Calculated properties

[r²SCAN] Pt₂Si [I4/mmm], under uniaxial tension along [001], all other stress components relaxed: Young's modulus (at small strain) = 168 GPa
[r²SCAN] GaSb [F-43m], under uniaxial tension along [100], all other stress components relaxed: Young's modulus (at small strain) = 64 GPa
[r²SCAN] VN [Fm-3m], in tension along [110], other stresses relaxed (remark: in r2SCAN the structure is unstable, or nearly so, even before it's strained): Young's modulus (at small strain) = 424 GPa
[r²SCAN] NiGe [Pnma], MnP-type structure, axes b < a < c, in tension along [001], other stresses relaxed: Young's modulus (at small strain) = 134 GPa
[r²SCAN+rVV10] SnO [P4/nmm], litharge structure, in tension along [001], other stresses relaxed: Young's modulus (at small strain) = 28.2 GPa
[r²SCAN] CoSi₂ [Fm-3m], fluorite lattice, pulled along [211], free to deform laterally and in shear: Young's modulus (at small strain) = 218 GPa
[r²SCAN] AlAs [F-43m], under uniaxial tension along [211], all other stress components relaxed: Young's modulus (at small strain) = 118 GPa
[r²SCAN] CdS [F-43m], in tension along [111], other stresses relaxed: Young's modulus (at small strain) = 68 GPa